First-principles data

Formula  Space group  Case  Method  Remark  Surface energy σ [J m⁻²]  experiment
TaVB4  P6/mmm  (11-20) surface, 4.6 Å film  optPBE-vdW  doubtful: it includes the strain energy of another functional's geometry  2.95  -
Tl2PdBr2Cl4  I4/mmm, #139  (100) facet, 6.9 Å thick film  PET-MAD-S 1.6 (machine-learned potential)  -  0.12  -
cubic Pt3Zr  -  (111) facet, 9.2 Å thick film  r2SCAN+D3(BJ)  -  2.38  -
BaLaBi  I4/mmm  (100) surface, 7.4 Å film  HSE  doubtful: it includes the strain energy of another functional's geometry  0.59  -
AlIn2P3  Cm, #8  (010) facet, 12.2 Å thick film  GGA-PBEsol  -  0.82  -
Sr2SnS3  C2/c  (110) surface, 10.8 Å film  HSE  doubtful: it includes the strain energy of another functional's geometry  0.55  -
Zn5S3Se2  Imm2  (010) surface, 9.7 Å film  GGA-PBEsol  -  0.54  -
AlPdMgBa  R3m, #160  (11-20) facet, 6.7 Å thick film  r2SCAN+SOC  -  0.78  -
ordered W1.5Mo1.5Al  R32, #155  (10-10) facet, 8.1 Å thick film  PET-MAD-S 1.6 (machine-learned potential)  -  3.12  -
Bi2SnIn2Ca  Pmc2_1, #26  (010) facet, 10.7 Å thick film  GGA-PBEsol  -  0.57  -
InCuAu3  P2_1/c, #14  (001) facet, 8.3 Å thick film  HSE  doubtful: it includes the strain energy of another functional's geometry  0.90  -
MnTaTi2  P4/mmm, #123  (110) facet, 8.4 Å thick film  HSE  doubtful: it includes the strain energy of another functional's geometry  2.55  -
Au  R-3m  (0001) surface, 21.4 Å film  HSE  doubtful: it includes the strain energy of another functional's geometry  0.76  Au (fcc, Fm-3m): mean surface energy 1.4 J/m² (solid surface tension)
Pd8Mo  I4/mmm, #139  (110) facet, 5.8 Å thick film  MEAM (force field)  -  1.66  -
magnesium titanium trioxide (MgTiO3)  P-1, #2  (010) facet, 9.7 Å thick film  r2SCAN+D3(BJ)  -  1.30  -
Ti2Nb2C3  C2/m  (001) surface, 5.3 Å film  HSE  doubtful: it includes the strain energy of another functional's geometry  2.68  -
AlAuMgCa  C2/m, #12  (110) facet, 8.1 Å thick film  r²SCAN  -  1.10  -
HgCd4S4Se  Cm, #8  (010) facet, 6.2 Å thick film  GGA-PBEsol  -  0.40  -
Ga2IrCr  Fm-3m, #225  (110) facet, 6.4 Å thick film  r²SCAN  doubtful: it includes the strain energy of another functional's geometry  1.18  -
AlZr2N  R-3m, #166  (11-20) facet, 9.6 Å thick film  r2SCAN+rVV10  -  2.11  -
CaIrGaAl  R3m  (11-20) surface, 4.3 Å film  vdW-DF-cx  doubtful: it includes the strain energy of another functional's geometry  1.34  -
Ru5Zr4Y  P4/mmm, #123  (110) facet, 4.6 Å thick film  r²SCAN  -  2.01  -
BiYBa  I4/mmm, #139  (100) facet, 7.3 Å thick film  r²SCAN  -  0.65  -
Ga2Ta4C  Pbam, #55  (100) facet, 3.6 Å thick film  GAM  doubtful: it includes the strain energy of another functional's geometry  2.65  -
PdYAs  Pnma, #62  (100) facet, 13.9 Å thick film  vdW-DF-cx  doubtful: it includes the strain energy of another functional's geometry  1.68  -
CdKRbO2  I4mm, #107  (110) facet, 8.5 Å thick film  WC  doubtful: it includes the strain energy of another functional's geometry  0.25  -
ZrLaSbO6  P312, #149  (11-20) facet, 5.4 Å thick film  MACE-MPA-0 (machine-learned potential)  -  0.94  -
Ir4FeRu4  I4/mmm, #139  (110) facet, 11.3 Å thick film  HSE  doubtful: it includes the strain energy of another functional's geometry  3.18  -
Cu8Co  I4/mmm, #139  (001) facet, 3.6 Å thick film  r2SCAN+rVV10  doubtful: it includes the strain energy of another functional's geometry  2.04  -
PbTe2  Pnnm  (001) surface, 11.8 Å film  rev-vdW-DF2  -  0.33  -
half-Heusler ZrNiGe  F-43m  (110) surface, 6.2 Å film  r²SCAN  -  2.27  -
BaO3  Aea2  (010) surface, 14.3 Å film  PET-OMat-S (machine-learned potential)  -  0.36  -